stepped Cu(100) surface with a single Pd adatom at a close-packed step
functional: transition-state theory on PBEsol with r2SCAN+rVV10's prefactor
remark: the same calculation in r2SCAN+rVV10 missed its lab check on barriers
downhill hop rate across the step edge, per path, 25 °C: 3e-09 s⁻¹
downhill hop rate across the step edge, per path, 100 °C: 5.1e-05 s⁻¹
downhill hop rate across the step edge, per path, 250 °C: 3.4 s⁻¹
downhill hop rate across the step edge, per path, 400 °C: 1600 s⁻¹